Q: What does HSE give for C-site La in 4H-SiC [P63mc] (4H, C(h) site, q = -1, La off-site after relaxation) (remark: from a small supercell, whose images affect the defect strongly)?
A: The La–Si distance (4th nearest Si among the neighbors of La and of its original site) is 2.72 Å, the La–Si stretching force constant for the 4th nearest Si among the neighbors of La and of its initial site is 10.4 eV/Å², the La–C distance (3rd to 4th nearest C among the neighbors of La and of its initial site) is 2.73 Å and the k_stretch(La–C) for the 3rd–4th closest C to La among those adjacent to it or to its initial site is 1.1 eV/Å².

Task: estimate the HSE result for Ge-site La in zinc-blende Ge0.5Si0.5 [F-43m] (chemically ordered cell, net defect charge -1, La relaxes to a quasi-interstitial position next to its vacated site) (remark: from a small supercell, whose images affect the defect strongly).
Answer: La–Si distance for the 2 nearest Si atoms among the neighbors of La and of its initial site 2.83 Å, lanthanum–silicon separation (3rd closest Si atom neighbouring La or its initial position) 3.01 Å, closest La···Ge contact distance among Ge atoms adjacent to La or to its site before relaxation 3.05 Å and La–Si distance (4th nearest Si among the neighbors of La and of its original site) 3.05 Å